amorphous InGaZnO₄ (a-InGaZnO₄), O atom (bonded to 1 Ga and 2 Zn; to 1 In, 1 Ga and 2 Zn without the defect; 3.53 Å from the defect) at interstitial H (charge -1; as H on metal; nearest metals In at 1.8 Å, In at 2.0 Å, Ga at 2.7 Å, Zn at 2.7 Å and Zn at 3.0 Å) by HSE06 on r²SCAN geometries (remark: such values missed their lab check; a learned potential made the glass; usually not the lowest form at this charge; includes a lasting rearrangement of the glass; the sign means little, as η is near 1) → quadrupole coupling C_Q of ¹⁷O 3.60 MHz
trigonal V₂N (space group P3̄1m, trigonal), Alᵢ diffusion by optB86b-vdW on r²SCAN geometries (remark: not checked against measurements) → migration barrier (within the (001) plane) 1.40 eV, migration barrier (in all three dimensions) 1.68 eV, solution energy at the highest saddle (against bulk Al) 6.53 eV
bare monoclinic HfO2(-111), surface Hf atom (bonded to 6 O, and to O of the adsorbate; 1.3 Å below the adsorbate-free surface's top heavy atom) beside intact adsorbed CO2, coverage 0.76 per nm² by r²SCAN ΔSCF on r²SCAN+rVV10 geometries (remark: its lab check passed, but had no case like this; its calibration, in a metal, may not carry over; less sure for a transition metal in a compound) → core-level Hf 4f7/2 binding energy (from the vacuum level of the adsorbate-free surface, calibrated to one measured line) 21.69 eV
Si(100)-(2×1), with one OH and one H on each dimer, and every OH on the same side of the row, etch step (*Si)2(*SiH)Si(OH) + HF(g) + H2O(g) → (*Si)(*SiH)SiF(OH) + *SiH + H2O(g) (HF breaking the Si-Si back bond, with H2O as the proton's relay), 1.18 nm² cell by HSE06-D3(BJ)//r²SCAN+rVV10 with a ωB97M-V cluster correction (remark: not checked against measurements) → co-adsorption energy of both molecules before reaction (negative if bound) -1.32 eV, reaction energy (from the separated reactants to the separated products) -0.98 eV, reaction energy (from the separated reactants to the adsorbed products, before desorption) -1.51 eV, desorption energy of the gaseous product 0.53 eV
amorphous SiO₂ surface bearing 4.1 OH groups per nm², reaction O-[C3H9Si]* + Mo(NMe2)4 → O-Mo(NMe2)3* + [C3H9Si]NMe2 (Mo(NMe2)4 = tetrakis(dimethylamido)molybdenum) at a full inhibitor layer of (dimethylamino)trimethylsilane (bound by SiMe3(NMe2) + H* → SiC3H9* + C2H7N; 2.8 per nm²), less one molecule per cell,, A = 1.45 nm², P = 10 Pa by transition-state theory on optB88-vdW//r²SCAN+rVV10 (remark: not checked against measurements; from a constrained structure, not a true saddle; one patch of a glass that a learned potential made; the slab has a lower form; with estimated vibrations) → log10 of the rate constant of the reaction from the adsorbed state in s⁻¹ (250 °C) -14.2
a-Si₃N₄ surface bearing 4.3 NH₂ groups and 4.3 NH groups per nm², reaction N-H* + MoO2Cl2 → N-MoO2Cl* + HCl at a full inhibitor layer of benzotriazole (bound by benzotriazole + NH2* → C6H4N3* + NH3; 3.4 per nm²), A = 1.16 nm², P = 10 Pa by transition-state theory on r²SCAN+rVV10 (remark: not checked against measurements; a higher saddle may lie on the way; an unconfirmed saddle; its edge-sharing tetrahedra may be unusually reactive; one patch of a glass that a learned potential made; other bonds change too; the by-product is still bonded; the slab has a lower form; with estimated vibrations) → log10 of the net rate per site in s⁻¹, ignoring competing reactions (250 °C) -9.6, log10 of the net rate per site in s⁻¹, ignoring competing reactions (400 °C) -7.6, log10 of the net rate per site in s⁻¹, ignoring competing reactions (550 °C) -6.3
the reaction CC(C)CHCHCC* → CCHCHC(C)C* + C* on Ru(10-15) by r²SCAN+rVV10//rev-vdW-DF2 (remark: not checked against measurements) → reaction energy (each species adsorbed separately) 0.31 eV
MFM capacitor at 0 V (ferroelectric: tetragonal P4mm KNbO₃ (001), both electrodes: Al (001)), 17 cation planes thick, ending in NbO2, fcc Al strained to fit the film, abrupt single-domain model by r²SCAN+rVV10 (remark: not checked against measurements; carriers spilled into the film in r2SCAN+rVV10, so barriers and fields reflect a pinned band edge, not the interface) → out-of-plane zero-field polarization of the structure in the film's middle 35.5 μC/cm²
wurtzite-type AlN with indium substituted on 16.7% of the cation sites, (0001) film, +3% biaxial strain, one Al₄₀In₈N₄₈ SQS by r²SCAN+rVV10 → mean Bader charge of Al 2.49 e, mean Bader charge of In 1.56 e, mean Bader charge of N -2.33 e
amorphous multicomponent oxide with In, Ga and Zn cations in a mole ratio of 1:2:1, O atom (bonded to 3 In and 1 Ga; 2.96 Å from the defect) at interstitial H (charge -1; as H on metal; nearest metals In at 1.8 Å, Ga at 2.2 Å, Ga at 2.7 Å, Zn at 3.1 Å and In at 3.1 Å) by LAK on r²SCAN geometries (remark: such values missed their lab check; a learned potential made the glass; usually not the lowest form at this charge; the sign means little, as η is near 1) → quadrupole coupling C_Q of ¹⁷O -2.93 MHz